## Ni2Al3 (space group P-3m1), chlorine interstitial, under 1 bar each of HCl and H2, if no compound forms
r²SCAN+rVV10 on rescaled r²SCAN geometries results
remark: not checked against measurements; the lowest interstitial has a host atom off its site, which may take a high barrier to reach; in the undisturbed crystal it would dissolve less, bind to vacancies much more strongly and perhaps move faster
log10 of the chlorine solubility (atoms per host atom) at 100 °C: -41.9
log10 of the chlorine solubility (atoms per host atom) at 400 °C: -25.1
log10 of the chlorine solubility (atoms per host atom) at 800 °C: -17.3

## pentatitanium trisilicide (space group P6_3/mcm), chlorine interstitial, under 1 bar of Cl2, if no compound forms
DFT (r2SCAN) results
remark: not checked against measurements; beyond the dilute limit, so only a formal value
log10 of the chlorine solubility (atoms per host atom) at 100 °C: 17.5
log10 of the chlorine solubility (atoms per host atom) at 400 °C: 7.2
log10 of the chlorine solubility (atoms per host atom) at 800 °C: 2.4

## tantalum diboride (space group P6/mmm), chlorine interstitial, under 1 bar of Cl2, if no compound forms
PBEsol on rescaled r²SCAN geometries results
remark: not checked against measurements; the real crystal is probably full of vacancies, unlike this ideal one; the small cell strains the interstitial, raising its energy
log10 of the chlorine solubility (atoms per host atom) at 100 °C: -153.8
log10 of the chlorine solubility (atoms per host atom) at 400 °C: -87.6
log10 of the chlorine solubility (atoms per host atom) at 800 °C: -56.8

## CoSi (space group P213), interstitial Cl, under 1 bar each of HCl and H2, if no compound forms
r²SCAN+rVV10 on rescaled r²SCAN geometries results
remark: not checked against measurements; the small cell strains the interstitial, raising its energy
log10 of the chlorine solubility (atoms per host atom) at 100 °C: -137.5
log10 of the chlorine solubility (atoms per host atom) at 400 °C: -78.6
log10 of the chlorine solubility (atoms per host atom) at 800 °C: -51.3

## platinum dialuminide (space group Fm-3m), chlorine interstitial, Cl takes a site of Pt and pushes that atom out, under 1 bar of Cl2, if no compound forms
r²SCAN+rVV10 on rescaled r²SCAN geometries results
remark: not checked against measurements; the lowest interstitial has a host atom off its site, which may take a high barrier to reach; in the undisturbed crystal it would dissolve less, bind to vacancies much more strongly and perhaps move faster
log10 of the chlorine solubility (atoms per host atom) at 100 °C: -6.9
log10 of the chlorine solubility (atoms per host atom) at 400 °C: -5.3
log10 of the chlorine solubility (atoms per host atom) at 800 °C: -4.5